Relaxed structures from a DFT study of Mg on Si's site at the perfect screw dislocation in Si (Fd-3m)

They can include metastable forms and reference structures, such as a clean host or a free molecule. Learned potentials proposed many of the starting structures, and made any amorphous part.

The defect in the dipole's cell (MgSi575, charge -1, net moment 1 μB), relaxed in r2SCAN:
576
Lattice="20.3435 -18.8596 1.9249 19.8426 18.8596 -1.9245 0 0 15.3992" pbc="T T T"
Si 28.891 9.817 -0.95
Si 13.284 8.965 -0.688
Si 26.653 9.085 -0.73
Si 13.281 6.61 -0.627
Si 24.411 13.011 -0.568
Si 17.764 5.875 -0.46
Si 24.437 5.933 -0.53
Si 19.973 9.04 -0.488
Si 15.504 9.772 -0.548
Si 22.195 9.845 -0.53
Si 15.499 12.13 -0.508
Si 22.188 12.204 -0.476
Si 19.983 6.683 -0.448
Si 17.718 12.933 -0.435
Si 17.793 3.521 -0.323
Si 17.694 15.289 -0.297
Si 19.906 16.104 -0.28
Si 13.57 -0.453 0.045
Si 15.736 0.362 -0.034
Si 39.041 0.378 0.029
Si 19.844 18.456 -0.03
Si 5.595 0.441 0.084
Si 28.794 0.515 0.332
Si 13.505 -2.812 0.354
Si 26.748 -2.705 0.406
Si 5.487 2.786 0.358
Si 34.519 3.464 0.402
Si 32.3 2.64 0.532
Si 11.32 -3.701 0.642
Si 7.719 3.51 0.605
Si 11.307 -6.02 0.718
Si 7.712 5.885 0.698
Si 29.127 -6.704 0.803
Si 30.017 6.67 0.855
Si 30.023 9.029 0.926
Si 9.056 -6.685 1.047
Si 9.927 6.656 1.044
Si 9.928 9.019 0.959
Si 31.353 -5.973 1.153
Si 31.251 -3.654 1.188
Si 27.744 3.705 1.244
Si 27.759 6.019 1.168
Si 12.162 9.767 1.193
Si 25.545 9.853 1.246
Si 12.205 2.678 1.346
Si 14.411 5.843 1.345
Si 25.544 12.217 1.307
Si 6.762 -2.664 1.382
Si 16.633 6.645 1.44
Si 23.325 6.709 1.408
Si 16.625 9.002 1.394
Si 23.318 9.066 1.378
Si 18.846 9.807 1.437
Si 14.377 12.914 1.405
Si 4.543 -3.486 1.507
Si 25.565 2.802 1.524
Si 14.426 3.485 1.489
Si 21.105 5.904 1.484
Si 18.836 12.162 1.484
Si 21.054 12.968 1.472
Si 33.472 -2.833 1.592
Si 10.285 -0.549 1.601
Si 18.918 2.735 1.635
Si 21.129 3.547 1.613
Si 21.025 15.322 1.615
Si 25.502 0.445 1.836
Si 33.41 -0.479 1.879
Si 16.783 -0.432 1.949
Si 23.34 -0.379 1.905
Si 35.654 0.34 1.947
Si 2.193 0.417 1.914
Si 12.405 0.354 1.879
Si 18.989 0.384 1.899
Si 6.675 -0.339 2.03
Si 19.152 -16.128 2.19
Si 21.364 -15.312 2.205
Si 21.287 -3.537 2.195
Si 16.833 -2.785 2.178
Si 23.502 -2.724 2.23
Si 21.344 -12.958 2.332
Si 19.091 -6.701 2.33
Si 21.31 -5.893 2.335
Si 14.62 -3.589 2.285
Si 27.901 -3.536 2.313
Si 35.647 2.694 2.278
Si 4.363 3.578 2.284
Si 16.88 -12.224 2.376
Si 23.561 -12.156 2.403
Si 16.876 -9.864 2.423
Si 23.559 -9.801 2.43
Si 19.098 -9.059 2.376
Si 14.632 -5.944 2.416
Si 14.657 -13.03 2.471
Si 25.78 -6.649 2.486
Si 10.154 -2.773 2.51
Si 12.414 -9.089 2.624
Si 25.776 -8.998 2.563
Si 12.418 -6.741 2.63
Si 28.003 -5.865 2.645
Si 31.155 3.478 2.578
Si 8.814 2.868 2.652
Si 31.155 5.843 2.704
Si 8.71 0.562 2.93
Si 28.804 0.6 2.887
Si 28.894 9.827 2.906
Si 7.934 -5.867 3.039
Si 11.06 5.851 3.037
Si 32.503 -6.741 3.116
Si 28.89 2.903 3.085
Si 26.662 9.074 3.15
Si 7.946 -3.498 3.157
Si 11.062 3.484 3.178
Si 13.286 6.635 3.228
Si 26.664 6.717 3.163
Si 13.278 8.996 3.167
Mg 30.138 -2.609 3.298
Si 24.441 5.932 3.33
Si 15.504 9.781 3.304
Si 22.192 9.839 3.318
Si 15.497 12.138 3.342
Si 24.407 13 3.271
Si 17.758 5.868 3.387
Si 19.978 6.677 3.398
Si 19.97 9.034 3.36
Si 22.185 12.196 3.37
Si 17.716 12.941 3.418
Si 34.695 -3.59 3.477
Si 3.392 -2.717 3.489
Si 15.566 2.696 3.47
Si 17.782 3.512 3.522
Si 24.46 3.578 3.453
Si 36.912 -2.788 3.564
Si 22.25 2.767 3.558
Si 17.69 15.298 3.555
Si 19.902 16.108 3.574
Si 26.77 -0.335 3.698
Si 3.24 -0.377 3.827
Si 36.86 -0.434 3.809
Si 15.606 0.354 3.823
Si 22.299 0.415 3.822
Si 39.07 0.383 3.848
Si 19.828 18.459 3.841
Si 13.38 -0.46 3.926
Si 20.107 -0.402 3.851
Si 5.405 0.437 3.901
Si 32.466 0.381 3.94
Si 22.495 -16.093 4.104
Si 18.024 -15.353 4.146
Si 17.956 -3.57 4.116
Si 20.167 -2.755 4.089
Si 17.976 -5.925 4.248
Si 24.697 -3.479 4.203
Si 13.489 -2.805 4.203
Si 26.952 -2.672 4.248
Si 5.474 2.796 4.209
Si 18.006 -12.993 4.28
Si 24.693 -12.927 4.331
Si 20.227 -12.182 4.266
Si 20.225 -9.822 4.303
Si 22.448 -9.015 4.34
Si 15.757 -6.727 4.327
Si 22.45 -6.653 4.283
Si 34.536 3.515 4.26
Si 13.541 -12.241 4.441
Si 15.759 -9.083 4.363
Si 24.677 -5.843 4.371
Si 30.323 -0.315 4.418
Si 32.328 2.705 4.411
Si 26.916 -12.141 4.5
Si 13.54 -9.888 4.502
Si 26.922 -9.783 4.506
Si 11.258 -3.527 4.456
Si 7.659 3.688 4.49
Si 11.265 -5.901 4.554
Si 7.673 6.007 4.562
Si 29.15 -9.011 4.745
Si 29.166 -6.643 4.655
Si 30.023 6.648 4.697
Si 9.935 9.038 4.805
Si 30.021 9.012 4.77
Si 9.05 -6.669 4.905
Si 9.924 6.677 4.885
Si 31.421 -5.975 5.031
Si 27.805 5.885 5.043
Si 27.816 3.513 5.145
Si 12.168 9.772 5.075
Si 25.53 9.874 5.093
Si 31.557 -3.661 5.161
Si 6.77 -2.696 5.201
Si 12.214 2.647 5.222
Si 14.41 5.829 5.191
Si 16.627 8.999 5.242
Si 23.312 9.067 5.229
Si 25.529 12.227 5.16
Si 4.549 -3.502 5.344
Si 14.434 3.467 5.341
Si 21.098 5.906 5.332
Si 16.633 6.64 5.29
Si 23.316 6.71 5.258
Si 18.849 9.805 5.286
Si 18.842 12.163 5.331
Si 14.385 12.916 5.267
Si 21.062 12.972 5.32
Si 25.586 2.781 5.376
Si 33.682 -2.804 5.466
Si 8.69 0.532 5.451
Si 18.909 2.736 5.48
Si 21.121 3.55 5.458
Si 21.038 15.329 5.461
Si 6.571 -0.372 5.734
Si 16.78 -0.437 5.75
Si 33.663 -0.441 5.745
Si 18.97 0.383 5.721
Si 25.699 0.435 5.652
Si 23.473 -0.374 5.751
Si 2.193 0.415 5.811
Si 35.826 0.371 5.797
Si 12.3 0.322 5.872
Si 19.164 -16.125 6.033
Si 21.376 -15.314 6.05
Si 21.308 -3.528 6.039
Si 16.826 -2.787 6.015
Si 14.615 -3.596 6.128
Si 23.533 -2.719 6.073
Si 35.681 2.714 6.118
Si 4.359 3.576 6.139
Si 21.357 -12.956 6.179
Si 16.893 -12.2 6.229
Si 19.106 -9.045 6.228
Si 19.101 -6.69 6.182
Si 21.321 -5.883 6.184
Si 14.675 -12.996 6.332
Si 23.577 -12.15 6.252
Si 16.886 -9.846 6.274
Si 23.575 -9.793 6.279
Si 25.805 -6.641 6.336
Si 14.631 -5.95 6.256
Si 28.069 -3.488 6.341
Si 12.408 -9.091 6.446
Si 25.802 -9.006 6.407
Si 12.408 -6.734 6.431
Si 8.822 2.755 6.357
Si 31.135 3.477 6.45
Si 28.032 -5.851 6.517
Si 10.161 -2.883 6.503
Si 31.139 5.846 6.565
Si 28.891 9.813 6.749
Si 10.266 -0.578 6.778
Si 30.376 -0.532 6.806
Si 7.916 -5.863 6.897
Si 30.312 -2.862 6.933
Si 11.043 5.847 6.876
Si 32.505 -6.736 7.002
Si 7.913 -3.498 7.035
Si 11.03 3.479 6.998
Si 26.653 6.727 6.965
Si 13.29 8.954 7.011
Si 26.655 9.075 6.972
Si 28.923 2.754 7.091
Si 13.283 6.601 7.075
Si 24.41 13.01 7.132
Si 17.764 5.876 7.239
Si 24.439 5.924 7.169
Si 19.973 9.039 7.212
Si 15.507 9.769 7.155
Si 22.195 9.846 7.17
Si 15.504 12.127 7.191
Si 22.187 12.204 7.224
Si 3.412 -2.72 7.331
Si 15.582 2.701 7.327
Si 24.454 3.567 7.294
Si 19.983 6.682 7.25
Si 17.723 12.932 7.268
Si 34.773 -3.589 7.366
Si 22.241 2.765 7.397
Si 17.792 3.521 7.375
Si 17.727 15.288 7.422
Si 19.928 16.105 7.431
Si 36.962 -2.78 7.454
Si 32.422 0.341 7.64
Si 22.289 0.41 7.622
Si 13.569 -0.455 7.743
Si 3.369 -0.376 7.685
Si 20.082 -0.404 7.674
Si 26.677 -0.368 7.702
Si 36.879 -0.428 7.706
Si 15.735 0.36 7.663
Si 39.066 0.39 7.724
Si 19.853 18.458 7.67
Si 5.594 0.441 7.782
Si 20.161 -2.755 7.926
Si 22.49 -16.09 7.964
Si 18.046 -15.333 7.993
Si 17.947 -3.565 7.958
Si 18.02 -12.979 8.127
Si 20.237 -12.175 8.111
Si 20.23 -9.82 8.15
Si 22.446 -6.659 8.132
Si 17.968 -5.921 8.095
Si 24.663 -3.501 8.059
Si 13.501 -2.814 8.051
Si 28.776 0.556 8.073
Si 5.487 2.786 8.056
Si 34.533 3.481 8.103
Si 24.693 -12.928 8.189
Si 15.754 -9.081 8.214
Si 22.451 -9.016 8.187
Si 15.748 -6.724 8.178
Si 24.669 -5.859 8.217
Si 26.891 -2.697 8.171
Si 32.316 2.665 8.24
Si 13.528 -12.227 8.295
Si 11.316 -3.704 8.34
Si 7.719 3.509 8.303
Si 26.909 -12.125 8.397
Si 13.525 -9.864 8.351
Si 26.916 -9.774 8.383
Si 11.306 -6.022 8.417
Si 7.713 5.884 8.395
Si 29.156 -6.664 8.515
Si 29.152 -9.028 8.603
Si 30.016 6.669 8.554
Si 30.022 9.028 8.626
Si 9.054 -6.688 8.746
Si 9.928 6.651 8.741
Si 9.929 9.015 8.656
Si 31.369 -5.894 8.878
Si 27.762 6.007 8.878
Si 12.165 9.755 8.887
Si 25.546 9.85 8.945
Si 31.358 -3.516 8.979
Si 12.204 2.675 9.043
Si 27.754 3.688 8.953
Si 14.414 5.831 9.042
Si 25.544 12.215 9.007
Si 6.76 -2.665 9.082
Si 16.633 6.643 9.14
Si 23.325 6.707 9.105
Si 16.627 9.001 9.096
Si 23.318 9.064 9.077
Si 18.847 9.805 9.139
Si 14.379 12.909 9.105
Si 4.541 -3.487 9.208
Si 25.568 2.793 9.226
Si 14.428 3.477 9.188
Si 21.105 5.903 9.182
Si 18.836 12.16 9.187
Si 21.054 12.968 9.175
Si 33.592 -2.802 9.261
Si 10.284 -0.551 9.3
Si 18.916 2.734 9.333
Si 21.128 3.546 9.31
Si 21.032 15.322 9.328
Si 25.498 0.432 9.532
Si 33.497 -0.457 9.565
Si 16.78 -0.433 9.646
Si 23.333 -0.381 9.606
Si 2.198 0.417 9.615
Si 12.404 0.351 9.577
Si 18.987 0.384 9.594
Si 35.714 0.361 9.641
Si 6.672 -0.341 9.73
Si 19.163 -16.118 9.889
Si 21.373 -15.303 9.905
Si 21.281 -3.54 9.884
Si 16.826 -2.786 9.869
Si 23.493 -2.725 9.917
Si 21.352 -12.948 10.031
Si 19.091 -6.7 10.027
Si 21.308 -5.894 10.031
Si 14.616 -3.59 9.98
Si 35.66 2.706 9.978
Si 4.362 3.574 9.983
Si 16.887 -12.216 10.076
Si 23.57 -12.146 10.102
Si 16.879 -9.859 10.121
Si 23.57 -9.788 10.13
Si 19.1 -9.056 10.074
Si 14.631 -5.945 10.114
Si 14.664 -13.018 10.171
Si 25.794 -6.624 10.192
Si 28.046 -3.489 10.231
Si 10.153 -2.775 10.209
Si 12.414 -9.09 10.324
Si 25.79 -8.98 10.263
Si 12.416 -6.743 10.329
Si 31.153 3.486 10.277
Si 28.031 -5.858 10.373
Si 8.813 2.865 10.35
Si 31.151 5.849 10.407
Si 8.708 0.56 10.63
Si 28.783 0.575 10.556
Si 28.893 9.828 10.605
Si 7.934 -5.867 10.739
Si 11.06 5.843 10.734
Si 32.509 -6.753 10.8
Si 28.901 2.881 10.807
Si 7.946 -3.498 10.856
Si 30.248 -2.764 10.91
Si 11.062 3.479 10.876
Si 13.288 6.621 10.923
Si 26.662 6.718 10.864
Si 13.283 8.978 10.855
Si 26.662 9.075 10.851
Si 24.439 5.933 11.028
Si 15.503 9.779 11.005
Si 22.192 9.838 11.017
Si 15.49 12.138 11.046
Si 24.407 13.002 10.97
Si 24.455 3.578 11.149
Si 17.758 5.867 11.087
Si 19.977 6.675 11.097
Si 19.971 9.032 11.06
Si 22.187 12.195 11.07
Si 17.71 12.939 11.12
Si 34.71 -3.594 11.179
Si 3.396 -2.718 11.195
Si 15.565 2.694 11.171
Si 17.781 3.51 11.221
Si 36.924 -2.788 11.275
Si 22.244 2.769 11.256
Si 17.675 15.295 11.27
Si 19.892 16.105 11.283
Si 26.748 -0.335 11.418
Si 3.238 -0.378 11.531
Si 20.098 -0.402 11.547
Si 36.88 -0.434 11.513
Si 15.606 0.352 11.523
Si 22.288 0.418 11.519
Si 13.38 -0.461 11.625
Si 5.404 0.435 11.603
Si 32.493 0.353 11.595
Si 39.084 0.383 11.553
Si 19.823 18.455 11.551
Si 22.496 -16.093 11.804
Si 18.034 -15.344 11.848
Si 17.941 -3.572 11.807
Si 20.146 -2.756 11.772
Si 17.971 -5.926 11.945
Si 24.624 -3.49 11.904
Si 13.491 -2.805 11.902
Si 30.37 -0.551 11.856
Si 5.472 2.793 11.909
Si 18.01 -12.988 11.98
Si 24.689 -12.932 12.03
Si 20.229 -12.18 11.966
Si 20.222 -9.824 12.002
Si 22.444 -9.019 12.039
Si 15.754 -6.728 12.027
Si 22.435 -6.66 11.981
Si 26.842 -2.672 12.003
Si 34.518 3.485 11.964
Si 13.539 -12.242 12.142
Si 15.757 -9.085 12.062
Si 24.656 -5.852 12.07
Si 32.295 2.68 12.111
Si 26.912 -12.152 12.198
Si 13.539 -9.889 12.203
Si 26.912 -9.797 12.205
Si 11.259 -3.527 12.156
Si 7.657 3.682 12.19
Si 11.266 -5.901 12.254
Si 7.669 5.999 12.261
Si 29.141 -9.047 12.449
Si 29.144 -6.689 12.366
Si 30.019 6.653 12.399
Si 9.928 9.013 12.505
Si 30.02 9.016 12.471
Si 9.051 -6.668 12.605
Si 9.922 6.659 12.584
Si 31.395 -6.029 12.707
Si 27.801 5.89 12.746
Si 31.399 -3.708 12.76
Si 12.163 9.747 12.753
Si 25.529 9.879 12.791
Si 6.774 -2.696 12.903
Si 12.214 2.648 12.923
Si 27.811 3.515 12.851
Si 14.41 5.83 12.892
Si 16.626 8.998 12.942
Si 23.312 9.069 12.927
Si 25.53 12.231 12.859
Si 4.554 -3.502 13.047
Si 14.435 3.467 13.042
Si 21.097 5.907 13.031
Si 16.633 6.639 12.99
Si 23.315 6.712 12.956
Si 18.849 9.804 12.985
Si 18.841 12.162 13.031
Si 14.366 12.912 12.969
Si 21.061 12.971 13.02
Si 33.581 -2.82 13.107
Si 25.576 2.793 13.077
Si 8.69 0.532 13.151
Si 18.907 2.736 13.179
Si 21.118 3.552 13.158
Si 21.037 15.328 13.162
Si 33.651 -0.461 13.429
Si 6.572 -0.372 13.435
Si 23.452 -0.369 13.45
Si 18.967 0.384 13.422
Si 25.677 0.451 13.36
Si 16.778 -0.437 13.451
Si 2.189 0.411 13.517
Si 35.818 0.354 13.492
Si 12.302 0.323 13.572
Si 19.166 -16.126 13.734
Si 21.256 -3.535 13.727
Si 16.826 -2.787 13.716
Si 21.377 -15.317 13.751
Si 14.616 -3.595 13.829
Si 23.456 -2.718 13.755
Si 35.671 2.697 13.82
Si 4.355 3.568 13.839
Si 21.353 -12.961 13.879
Si 16.882 -12.215 13.928
Si 19.097 -9.054 13.927
Si 19.088 -6.698 13.881
Si 21.306 -5.891 13.882
Si 14.661 -13.017 14.031
Si 23.572 -12.159 13.952
Si 16.877 -9.858 13.974
Si 23.564 -9.803 13.978
Si 25.777 -6.661 14.031
Si 14.632 -5.95 13.956
Si 27.979 -3.508 14.031
Si 12.408 -9.09 14.147
Si 25.789 -9.022 14.107
Si 12.409 -6.733 14.132
Si 8.822 2.755 14.058
Si 27.999 -5.876 14.213
Si 10.165 -2.882 14.204
Si 31.12 3.476 14.153
Si 31.134 5.847 14.264
Si 30.352 -0.599 14.381
Si 10.268 -0.577 14.479
Si 7.918 -5.862 14.597
Si 30.225 -2.916 14.583
Si 11.043 5.846 14.58
Si 32.503 -6.77 14.682
Si 7.918 -3.497 14.736
Si 11.031 3.479 14.7
Si 26.648 6.741 14.661
Si 28.913 2.742 14.797
Si 3.412 -2.72 15.032
Si 15.582 2.704 15.029
Si 24.449 3.579 14.996
Si 34.654 -3.592 15.059
Si 36.882 -2.79 15.143
Si 22.238 2.769 15.098
Si 32.379 0.305 15.303
Si 22.284 0.416 15.328
Si 3.37 -0.376 15.387
Si 20.079 -0.403 15.376
Si 26.66 -0.358 15.398
Si 36.845 -0.44 15.416
Si 20.156 -2.754 15.635
Si 22.486 -16.095 15.666
Si 18.038 -15.344 15.692
Si 17.944 -3.566 15.664
Si 24.562 -3.519 15.717
Si 18.012 -12.99 15.827
Si 20.229 -12.185 15.811
Si 20.22 -9.83 15.85
Si 22.429 -6.672 15.831
Si 17.966 -5.923 15.798
Si 24.686 -12.937 15.89
Si 15.752 -9.084 15.914
Si 22.439 -9.027 15.887
Si 15.747 -6.726 15.879
Si 24.647 -5.873 15.914
Si 13.524 -12.233 15.995
Si 26.901 -12.139 16.096
Si 13.524 -9.868 16.051
Si 26.901 -9.793 16.083
Si 29.136 -9.057 16.298
